DFT results

PBEsol+D3 run on 4H-SnS2, -1% uniaxial strain along [11-20] finished: calculated Eg^dir = 1.652 eV; vs observed: unstrained SnS2 (CdI2 type (C6), P-3m1): smallest direct gap 2.88 eV (direct transition, optical absorption)
HSE run on BaKBiTe3 (P21/m), on the lattice of BaAgBiTe3 finished: calculated Eg^dir = 0.943 eV
GW (G₀W₀@HSE06) run on tetragonal GaBP2 (P-4m2, #115) finished: calculated Eg^dir = 1.790 eV
HSE run on MgCd2HgSTe3 (Pm) finished: calculated Eg^dir = 0.787 eV
B1WC run on tetragonal Cs3Na2Cl3IBr (I-4m2, #119), on the lattice of Cs3Ag2Cl3IBr finished: calculated Eg^dir = 4.690 eV
r2SCAN+D3(BJ) run on triclinic C12H10Cl2HgN2O4 (P-1, #2), at 1 GPa finished: calculated Eg^dir = 2.318 eV
LAK run on cubic double perovskite Sr2AlNbO6, +3% biaxial strain in the (001) plane, other dimensions held finished: calculated Eg^dir = 3.527 eV
RS-DDH run on tetragonal CsAgCdSe2 (I-4m2, #119), on the lattice of CsAgCdTe2 finished: calculated Eg^dir = 1.595 eV, median optical transition energy E_med = 5.817 eV
GW (G₀W₀@r2SCAN) run on orthorhombic Ga5AlP4Sb2 (Pmm2, #25) finished: calculated Eg^dir = 1.191 eV
TASK run on orthorhombic CS2 (Cmce, #64) finished: calculated Eg^dir = 4.192 eV
HISS run on rhombohedral Pb2Zn5S7 (R3m, #160) finished: calculated Eg^dir = 1.349 eV, hole effective mass mh* harmonically averaged over directions = 2.406 m₀
HSE06+D3 run on BiOF (R-3m), +3% shear strain between [1-100] and [0001] finished: calculated Eg^dir = 4.471 eV, strain energy Es = 1.519 meV atom⁻¹, τ = 1.002 GPa; vs observed: unstrained BiOF (matlockite (PbFCl) type, P4/nmm): band gap 3.6 eV